At the r2SCAN+rVV10 level, NbSc2LaS6 (space group R3) (remark: the magnetic order is undecided) shows a magnetic moment per atom of 0.0 μB per atom. According to r2SCAN+rVV10, Ti2PdS4 (space group C2/m) has a magnetic moment per atom of 0.0 μB per atom. At the r2SCAN+U+rVV10 level, PbMnO3 (space group R-3c) shows a magnetic moment per atom of 0.6 μB per atom.